Computed values

Within rev-vdW-DF2, In2Ga4Te5Se (Cm) (+3% biaxial strain in the (010) plane) is found to have a theoretical smallest direct gap of 0.598 eV.

ScAl2N3 (Amm2) was studied in mBJ, where its theoretical smallest direct gap equals 3.459 eV.

Within B3PW91, MgHg4STe4 (I-4m2) is found to have a theoretical smallest direct gap of 0.742 eV.

RuP4 (C2221) was studied in LDA, where its theoretical smallest direct gap equals 1.280 eV. Experimentally, RuP4 (r, CdP4 type, P21/c) has a band gap of 0.38 eV (powder, 300 to 500 K, thermal gap, twice the resistivity activation energy, resistivity vs temperature).